Simulation summary

| Formula | Case | Theory | Remark | Result |
|---|---|---|---|---|
| cadmium-doped wurtzite ZnO (25% of cation sites) | (0001) film, 0% biaxial strain, one Zn36Cd12O48 SQS, single-domain | DFT-LDA | not checked against measurements; the gap is narrow, which makes responses unsure | piezoelectric constant e33 1.44 C/m²; piezoelectric constant e31 -0.70 C/m²; piezoelectric constant e15 -0.56 C/m²; piezoelectric constant e31,f of a clamped film -1.55 C/m² |
| polar orthorhombic (Pca21) Hf0.5Zr0.5O2 with Mg on 6.25% of the cation sites and W on 6.25% of the cation sites | stress-free, one quasi-random Hf14Zr14Mg2W2O64 cell, single domain, axis 1 the long one and 3 along the polarization as counted from fluorite | GGA-PBEsol | not checked against measurements | piezoelectric constant e33 -1.50 C/m²; piezoelectric constant e31 -2.02 C/m²; piezoelectric constant e32 -1.56 C/m²; piezoelectric constant e15 -0.32 C/m²; piezoelectric constant e24 0.71 C/m² |